Computed values

compound & case & functional & remark & result \\
\hline
amorphous In-Ga-Zn oxide (In:Ga:Zn = 4:2:3) & Zn atom (bonded to 4 O at 1.92 to 2.11 Å), defect-free, quenched sample 6 & r²SCAN with semicore states & such values missed their lab check; a learned potential made the glass & C_Q (e²qQ/h) of ⁶⁷Zn 53.8 MHz \\
a-InGaZnO$_4$ (cooling rate 270 K/ps) & Zn atom (bonded to 4 O; 3.60 Å from the defect) at interstitial H (charge -1; as H on metal; nearest metals Zn at 1.6 Å, Zn at 1.8 Å, In at 2.7 Å, Zn at 3.2 Å and Zn at 3.6 Å) & LAK on r²SCAN geometries & such values missed their lab check; a learned potential made the glass; the structure isn't a minimum in HSE06; usually not the lowest form at this charge & C_Q (e²qQ/h) of ⁶⁷Zn -15.8 MHz \\
amorphous 1:2:1 indium-gallium-zinc oxide & Zn atom (bonded to 4 O; to 5 O without the defect; 3.59 Å from the defect) at an O vacancy holding one H (charge -1; as H on metal; the missing O was bonded to 1 In and 2 Ga; nearest metals Ga at 1.9 Å, In at 2.5 Å, Ga at 2.7 Å, In at 3.0 Å and In at 3.6 Å) & LAK on r²SCAN geometries & such values missed their lab check; a learned potential made the glass; metals trap two of the electrons, and in HSE06 such forms are almost never as stable as charge +1; includes a lasting rearrangement of the glass & C_Q (e²qQ/h) of ⁶⁷Zn 36.9 MHz \\
amorphous Ga-Zn oxide (Ga:Zn = 1:2) & Zn atom (bonded to 4 O; 2.70 Å from the defect) at interstitial H (charge -1; as a hydroxyl; nearest metals Zn at 2.5 Å, Zn at 2.7 Å, Zn at 2.8 Å, Ga at 2.9 Å and Ga at 3.0 Å) & HSE06 on r²SCAN geometries & such values missed their lab check; a learned potential made the glass; it may ionize in a larger cell; metals trap two of the electrons, and in HSE06 such forms are almost never as stable as charge +1 & C_Q (e²qQ/h) of ⁶⁷Zn 13.9 MHz \\
amorphous In-Zn-O with In:Zn = 1:1 & Zn atom (bonded to 4 O at 1.93 to 2.06 Å), sample 2, generated by quenching, no defect introduced & r²SCAN & such values missed their lab check; a learned potential made the glass & C_Q (e²qQ/h) of ⁶⁷Zn 15.8 MHz; electric field gradient asymmetry parameter 0.70 \\
amorphous In-Zn-O with In:Zn = 1:3 & Zn atom (with a share of the trapped electrons; neighbours O at 1.94 and 2.10 Å; nearest metal Zn at 2.40 Å; 4.4 Å from the defect) at an O vacancy holding one H (charge -1; as H on metal; the missing O was bonded to 2 In and 2 Zn; nearest metals Zn at 1.8 Å, In at 2.0 Å, In at 2.3 Å, Zn at 2.4 Å and Zn at 3.3 Å) & HSE06 on r²SCAN geometries & such values missed their lab check; a learned potential made the glass; it may ionize in a larger cell; metals trap two of the electrons, and in HSE06 such forms are almost never as stable as charge +1 & C_Q (e²qQ/h) of ⁶⁷Zn 35.1 MHz; electric field gradient asymmetry parameter 0.89 \\
amorphous In-Zn oxide (In:Zn = 1:5) & Zn atom (bonded to 4 O; 3.27 Å from the defect) at an O vacancy (charge +2; the missing O was bonded to 4 Zn; nearest metals Zn at 1.9 Å, Zn at 2.3 Å, Zn at 2.3 Å, Zn at 2.6 Å and Zn at 3.1 Å) & HSE06 on r²SCAN geometries & such values missed their lab check; a learned potential made the glass & C_Q (e²qQ/h) of ⁶⁷Zn -16.5 MHz \\
amorphous 2:1:1 indium-gallium-zinc oxide & Zn atom (neighbours O at 1.87, 1.93 and 1.96 Å; nearest metal Zn at 3.13 Å; 2.93 Å from the defect) at interstitial H (charge +1; as a hydroxyl; nearest metals Zn at 2.3 Å, Ga at 2.4 Å, Zn at 2.9 Å, Zn at 3.0 Å and In at 3.0 Å) & r²SCAN & such values missed their lab check; a learned potential made the glass; the structure isn't a minimum in HSE06 & C_Q (e²qQ/h) of ⁶⁷Zn 50.4 MHz; electric field gradient asymmetry parameter 0.26 \\
amorphous 5:1:6 indium-gallium-zinc oxide & Zn atom (bonded to 4 O; 2.96 Å from the defect) at an O vacancy (charge +2; the missing O was bonded to 2 In and 2 Zn; nearest metals Zn at 2.3 Å, In at 2.4 Å, Zn at 2.5 Å, In at 2.6 Å and Zn at 3.0 Å) & HSE06 on r²SCAN geometries & such values missed their lab check; a learned potential made the glass & C_Q (e²qQ/h) of ⁶⁷Zn 18.3 MHz \\
amorphous Ga-Zn-O with Ga:Zn = 1:5 & Zn atom (bonded to 3 O; 3.90 Å from the defect) at an O vacancy (charge +2; the missing O was bonded to 4 Zn; nearest metals Zn at 2.3 Å, Zn at 2.7 Å, Zn at 2.8 Å, Zn at 3.4 Å and Zn at 3.7 Å) & r²SCAN & such values missed their lab check; a learned potential made the glass & C_Q (e²qQ/h) of ⁶⁷Zn 53.6 MHz; electric field gradient asymmetry parameter 0.35 \\
amorphous 3:1:1 indium-gallium-zinc oxide & Zn atom (bonded to 4 O; 3.40 Å from the defect) at interstitial H (charge -1; as H on metal; nearest metals In at 1.9 Å, In at 2.0 Å, In at 2.7 Å, Zn at 2.9 Å and In at 3.2 Å) & HSE06 on r²SCAN geometries & such values missed their lab check; a learned potential made the glass; usually not the lowest form at this charge; includes a lasting rearrangement of the glass & C_Q (e²qQ/h) of ⁶⁷Zn 32.5 MHz \\
amorphous 1:3:6 indium-gallium-zinc oxide & Zn atom (neighbours O at 1.94, 1.96, 1.97 and 2.13 Å; nearest metal Ga at 2.79 Å; 2.54 Å from the defect) at interstitial H (charge +1; as a hydroxyl; nearest metals Zn at 2.5 Å, Zn at 2.5 Å, Zn at 2.5 Å, In at 2.6 Å and Zn at 3.1 Å) & LAK on r²SCAN geometries & such values missed their lab check; a learned potential made the glass & C_Q (e²qQ/h) of ⁶⁷Zn 23.8 MHz; electric field gradient asymmetry parameter 0.28 \\